crystal	case	theory	remark	height of the middle anion above the metals' mean at s = 0.3 Å [Å]	height of the middle anion above the metals' mean at s = 0.6 Å [Å]	height of the middle anion above the metals' mean at s = 0.9 Å [Å]	height of the middle anion above the metals' mean at s = 1.21 Å [Å]	height of the middle anion above the metals' mean at s = 1.52 Å [Å]	height of the middle anion above the metals' mean at s = 1.86 Å [Å]
α-In2Se3-type monolayer of In2SSe2 (Se-In-S-In-Se from the bottom)	coherent polarization switching at fixed lattice, from fourfold-coordinated metal at the bottom and sixfold at the top, s = path length over all atoms	r2SCAN+rVV10	not checked against measurements	0.39	0.37	0.34	0.28	0.22	0.15